First-principles data

With r²SCAN+rVV10, we obtain for a neutral Va(Fe) center in FeAl5 in I4/mcm, No. 140 (Al-rich limit, 24-atom supercell) an E_f of 1.06 eV.

With PBEsol, we obtain for a neutral Zr vacancy (site 3 of 4) in Sr4Zr4O11 in P1 (38-atom cell, from the pure elements) an E_f of 1.47 eV.

Calculations on a neutral Sb(Ga) center (5-fold site) in Sr2Pt4Ga3Sb in P-4m2, No. 115 (vs. pure elements, 30 atoms/cell) with r²SCAN+rVV10 (remark: doubtful: it includes the strain energy of another functional's geometry) yield an E_f of 0.19 eV.

Calculations on a neutral Va(W) center (next to 4 Ta and 4 W) in TiTaW2 in F-43m, No. 216 (vs. pure elements, 32 atoms/cell) with r2SCAN yield an E_f of 3.72 eV.

Calculations on a neutral Va(V) center in V2Te3 in R-3c, No. 167 (Te-rich limit, 30-atom supercell) with MACE-MPA-0 (machine-learned potential) yield an E_f of 0.01 eV.

Calculations on a neutral Na(K) center (next to 4 As, 3 K, 3 Na and 1 Rb) in RbK3Na2As2 in P3m1, No. 156 (vs. pure elements, 32 atoms/cell) with BEEF-vdW (remark: doubtful: it includes the strain energy of another functional's geometry) yield an E_f of 0.00 eV.

With vdW-DF-C09, we obtain for a neutral Te interstitial in Ti2SbTe2 in R-3m (35-atom cell, from the pure elements) (remark: doubtful: it includes the strain energy of another functional's geometry) an E_f of 1.73 eV.

With PBEsol, we obtain for a neutral Va(Ge) center (next to 2 Ge, 1 Mo and 5 Pt) in MoPt2SiGe2 in Pmc2_1, No. 26 (vs. pure elements, 24 atoms/cell) an E_f of 2.39 eV.

With PET-OMat-S (machine-learned potential), we obtain for a neutral Va(Ni) center in TiNi2Si6 in P-3m1, No. 164 (vs. pure elements, 36 atoms/cell) an E_f of 2.07 eV.

With r2SCAN, we obtain for a neutral Va(O) center in V2OF4 in P-1, No. 2 (vs. pure elements, 28 atoms/cell) an E_f of 5.09 eV.

With r2SCAN, we obtain for a neutral Va(Mg) center in MgCoF5 in C2/c, No. 15 (vs. pure elements, 28 atoms/cell) (remark: not the ground state; doubtful) an E_f of 10.98 eV.

With optB88-vdW, we obtain for a neutral Sb vacancy in Ba2Mg4Sn3Sb in P-4m2 (40-atom cell, from the pure elements) (remark: doubtful: it includes the strain energy of another functional's geometry) an E_f of 1.44 eV.

With PET-OMAD-S (machine-learned potential), we obtain for a neutral Ir vacancy in La8Ir3Te4Se in R-3m (32-atom cell, from the pure elements) an E_f of 1.35 eV.

Calculations on a neutral Va(Ba) center (5-fold site) in Ba2S in P4/nmm, No. 129 (S-rich limit, 24-atom supercell) with PBEsol yield an E_f of 0.24 eV.

With r²SCAN+rVV10, we obtain for a neutral Va(Y) center in YCoGe in P4/nmm, No. 129 (vs. pure elements, 24 atoms/cell) an E_f of 3.40 eV.

With HSE06, we obtain for a neutral Va(Mg) center in MgCd3STe3 in R3m, No. 160 (vs. pure elements, 32 atoms/cell) (remark: doubtful: it includes the strain energy of another functional's geometry) an E_f of 4.47 eV.